Computed values

Q: What does RPBE give for Mo on the Ni site at the Σ3 (112)[1-10] symmetric tilt grain boundary of CsCl-type NiAl (GB solute coverage = 1.24 atoms nm⁻²) (remark: not checked against measurements)?
A: The segregation energy from the same sort of site in bulk NiAl (negative if bound) (most stable site) is -0.28 eV.